ωB97X-D3(BJ) predicts that MoCl$_4$ + SiH$_2$Cl$_2$ → Mo(SiHCl$_2$)Cl$_3$ + HCl (silylation, gas phase) has a reaction entropy at 298 K and 1 bar of -7.2 J/(mol K) and a zero-point contribution to the reaction enthalpy of -5.1 kJ/mol.
ωB97X-D3(BJ) gives the bimolecular gas-phase exchange PtCl₂(CO)₂ + SiH₂I₂ → PtClI(CO)₂ + SiH₂ClI a reaction entropy at 298 K and 1 bar of 10.1 J/(mol K) and a zero-point contribution to the reaction enthalpy of 0.1 kJ/mol.
ωB97X-D3(BJ) gives the bimolecular gas-phase exchange TiI₄ + SiH₂Cl₂ → TiClI₃ + SiH₂ClI a reaction entropy at 298 K and 1 bar of 24.3 J/(mol K) and a zero-point contribution to the reaction enthalpy of -0.6 kJ/mol.
ωB97X-D3(BJ) gives the gas-phase protolysis CoCp(CO)2 + N2H4 → Co(NH2NH)(CO)2 + CpH a reaction entropy at 298 K and 1 bar of 9.3 J/(mol K) and a zero-point contribution to the reaction enthalpy of -3.3 kJ/mol.
ωB97X-D3(BJ) predicts that the bimolecular gas-phase exchange WCl$_6$ + AlH$_3$ → WHCl$_5$ + AlH$_2$Cl has a reaction entropy at 298 K and 1 bar of 46.5 J/(mol K) and a zero-point contribution to the reaction enthalpy of 9.4 kJ/mol.
ωB97X-D3(BJ) gives the formation of Cu(SiH$_2$Cl)ClI from CuI and SiH$_2$Cl$_2$ by gas-phase oxidative addition (remark: a species has a lower, rearranged form; a species is a high-lying triplet, not what would really form) a reaction entropy at 298 K and 1 bar of -120.7 J/(mol K) and a zero-point contribution to the reaction enthalpy of -2.8 kJ/mol.
ωB97X-D3(BJ) gives the gas-phase oxidative addition Rh(C2H4)2(acac) + H2 → RhH2(C2H4)2(acac) (acac: acetylacetonate) a reaction entropy at 298 K and 1 bar of -110.2 J/(mol K) and a zero-point contribution to the reaction enthalpy of 19.8 kJ/mol.
ωB97X-D3(BJ) predicts that the gas-phase reaction Ru(EtCp)(dmpd) + Si(OH)4 → Ru(OSi(OH)3)(EtCp) + Hdmpd (second reactant: a molecular model of a silanol, in a model with no Si-H; surface modeled: silica; Hdmpd: 2,4-dimethyl-1,3-pentadiene, dmpd: 2,4-dimethylpentadienyl) (remark: the new group bends back onto the metal, which a surface may not allow) has a reaction entropy at 298 K and 1 bar of 47.2 J/(mol K) and a zero-point contribution to the reaction enthalpy of -3.1 kJ/mol.
ωB97X-D3(BJ) gives the gas-phase reaction HfCpCl3 + Si(O)(OSiH3)2 → Hf(OSiCl(OSiH3)2)CpCl2 (second reactant: a molecular model of a silanone, which is an Si=O; surface modeled: silica) a reaction entropy at 298 K and 1 bar of -197.1 J/(mol K) and a zero-point contribution to the reaction enthalpy of 5.7 kJ/mol.
ωB97X-D3(BJ) predicts that the formation of TaF$_4$ and SiH$_3$F from TaF$_5$ and SiH$_3$ via gas-phase abstraction has a reaction entropy at 298 K and 1 bar of 12.1 J/(mol K) and a zero-point contribution to the reaction enthalpy of 8.4 kJ/mol.
ωB97X-D3(BJ) predicts that the formation of IrH(NH$_2$)Cl(CO)$_2$ from IrCl(CO)$_2$ and NH$_3$ by gas-phase oxidative addition has a reaction entropy at 298 K and 1 bar of -159.0 J/(mol K) and a zero-point contribution to the reaction enthalpy of 4.2 kJ/mol.
ωB97X-D3(BJ) gives the gas-phase reaction Si(CH3)3(OCH3) + cyclo[OSiH2OSiH2OSiH2OSiH2] → Si(CH3)3(OSiH2OSiH2OSiH2OSiH2OCH3) (second reactant: a molecular model of a siloxane ring of four Si; surface modeled: silica) a reaction entropy at 298 K and 1 bar of -176.4 J/(mol K) and a zero-point contribution to the reaction enthalpy of 5.1 kJ/mol.
ωB97X-D3(BJ) predicts that the gas-phase protolysis Rh(CH2CHCH2)3 + HN(CH3)2 → Rh(CH2CHCH2)2(N(CH3)2) + CH3CHCH2 has a reaction entropy at 298 K and 1 bar of 18.0 J/(mol K) and a zero-point contribution to the reaction enthalpy of -6.2 kJ/mol.
ωB97X-D3(BJ) predicts that the gas-phase reaction Si(CH3)3(OCH3) + Si(OH)3(Si(OH)3) → Si(CH3)3(Si(OH)3) + Si(OH)3(OCH3) (second reactant: a molecular model of an oxygen vacancy, which is an Si-Si bond; surface modeled: silica) has a reaction entropy at 298 K and 1 bar of 18.1 J/(mol K) and a zero-point contribution to the reaction enthalpy of 0.0 kJ/mol.
ωB97X-D3(BJ) predicts that the formation of TiCl$_3$ and SiH$_3$Cl from TiCl$_4$ and SiH$_3$ via gas-phase abstraction has a reaction entropy at 298 K and 1 bar of 16.9 J/(mol K) and a zero-point contribution to the reaction enthalpy of 7.8 kJ/mol.
ωB97X-D3(BJ) gives the bimolecular gas-phase exchange WOCl$_4$ + SiH(CH$_3$)$_3$ → WH(O)Cl$_3$ + SiCl(CH$_3$)$_3$ a reaction entropy at 298 K and 1 bar of 17.2 J/(mol K) and a zero-point contribution to the reaction enthalpy of 0.7 kJ/mol.
ωB97X-D3(BJ) gives the gas-phase abstraction ZrCl4 + SiH3 → ZrCl3 + SiH3Cl a reaction entropy at 298 K and 1 bar of 12.8 J/(mol K) and a zero-point contribution to the reaction enthalpy of 8.8 kJ/mol.
ωB97X-D3(BJ) predicts that the gas-phase abstraction Ru(EtCp)2 + OH → Ru(cyclo[C(CHCH3)CHCHCHCH])(EtCp) + H2O has a reaction entropy at 298 K and 1 bar of 23.7 J/(mol K) and a zero-point contribution to the reaction enthalpy of -4.7 kJ/mol.
ωB97X-D3(BJ) predicts that the vapor-phase conversion of IrCl₃ and CH₃ into IrCl₂ and CH₃Cl by an abstraction mechanism has a reaction entropy at 298 K and 1 bar of -17.4 J/(mol K) and a zero-point contribution to the reaction enthalpy of 18.4 kJ/mol.
ωB97X-D3(BJ) gives the gas-phase reaction C6H5NH2 + Si(O)(OSiH3)2 → Si(OH)(OSiH3)2(NHC6H5) (second reactant: a molecular model of a silanone, which is an Si=O; surface modeled: silica) a reaction entropy at 298 K and 1 bar of -178.7 J/(mol K) and a zero-point contribution to the reaction enthalpy of 4.6 kJ/mol.
ωB97X-D3(BJ) gives the gas-phase protolysis Pt(MeCp)(CH3)3 + HN(CH3)2 → Pt(N(CH3)2)(MeCp)(CH3)2 + CH4 a reaction entropy at 298 K and 1 bar of -59.4 J/(mol K) and a zero-point contribution to the reaction enthalpy of -4.4 kJ/mol.
ωB97X-D3(BJ) gives the gas-phase reaction Si(CH3)3(N(CH3)2) + Si(O)(OSiH3)3 → Si(CH3)3(N(CH2)(CH3)) + Si(OH)(OSiH3)3 (second reactant: a molecular model of a non-bridging oxygen, which is an Si-O radical; surface modeled: silica) a reaction entropy at 298 K and 1 bar of 0.8 J/(mol K) and a zero-point contribution to the reaction enthalpy of -4.8 kJ/mol.
ωB97X-D3(BJ) gives the gas-phase silylation MoCl4 + Si2H6 → Mo(SiH3)Cl3 + SiH3Cl a reaction entropy at 298 K and 1 bar of 10.7 J/(mol K) and a zero-point contribution to the reaction enthalpy of 2.6 kJ/mol.
ωB97X-D3(BJ) predicts that the gas-phase abstraction WH2Cp2 + Cl → WHCp2 + HCl has a reaction entropy at 298 K and 1 bar of 32.0 J/(mol K) and a zero-point contribution to the reaction enthalpy of -8.1 kJ/mol.
ωB97X-D3(BJ) predicts that the gas-phase ligand exchange Rh(CH2CHCHCH2)Cp + AlCl3 → Rh(CH2CHCHCH2)Cl + AlCpCl2 has a reaction entropy at 298 K and 1 bar of 34.1 J/(mol K) and a zero-point contribution to the reaction enthalpy of -1.1 kJ/mol.
ωB97X-D3(BJ) predicts that the gas-phase formation of Rh(HCOO)(CO)$_2$ and CH$_3$CHCH$_2$ from Rh(CH$_2$CHCH$_2$)(CO)$_2$ and HCOOH by protonolysis has a reaction entropy at 298 K and 1 bar of 3.7 J/(mol K) and a zero-point contribution to the reaction enthalpy of -0.9 kJ/mol.
ωB97X-D3(BJ) predicts that the gas-phase protolysis Ir(acac)(CO)2 + HCl → IrCl(CO)2 + Hacac (Hacac: acetylacetone (enol), acac: acetylacetonate) has a reaction entropy at 298 K and 1 bar of 63.6 J/(mol K) and a zero-point contribution to the reaction enthalpy of 8.6 kJ/mol.
ωB97X-D3(BJ) gives the gas-phase reaction Ru(tmm)(CO)2 + Si(OH)3(Si(OH)3) → Ru(Si(OH)3)2(tmm)(CO)2 (second reactant: a molecular model of an oxygen vacancy, which is an Si-Si bond; surface modeled: silica; tmm: trimethylenemethane) a reaction entropy at 298 K and 1 bar of -225.6 J/(mol K) and a zero-point contribution to the reaction enthalpy of 13.7 kJ/mol.
ωB97X-D3(BJ) gives the gas-phase reaction C6H5NH2 + Si(CH3)(OSiH3)3 → CH4 + Si(OSiH3)3(NHC6H5) (second reactant: a molecular model of a methyl; surface modeled: a low-k organosilicate) a reaction entropy at 298 K and 1 bar of -37.0 J/(mol K) and a zero-point contribution to the reaction enthalpy of -3.7 kJ/mol.
ωB97X-D3(BJ) predicts that the gas-phase reaction RuCp2 + Si(OH)3(Si(OH)3) → Ru(Si(OH)3)Cp + Si(OH)3(cyclo[CHCHCHCHCH]) (second reactant: a molecular model of an oxygen vacancy, which is an Si-Si bond; surface modeled: silica) (remark: the new group bends back onto the metal, which a surface may not allow) has a reaction entropy at 298 K and 1 bar of 39.6 J/(mol K) and a zero-point contribution to the reaction enthalpy of -3.7 kJ/mol.
ωB97X-D3(BJ) gives the gas-phase protolysis WH2Cp2 + HCl → WHCp2Cl + H2 a reaction entropy at 298 K and 1 bar of -22.7 J/(mol K) and a zero-point contribution to the reaction enthalpy of -6.7 kJ/mol.
ωB97X-D3(BJ) gives the gas-phase ligand exchange Ir(EtCp)(chd) + AlCl3 → Ir(chd)Cl + Al(EtCp)Cl2 (chd: 1,3-cyclohexadiene) a reaction entropy at 298 K and 1 bar of 29.8 J/(mol K) and a zero-point contribution to the reaction enthalpy of -0.3 kJ/mol.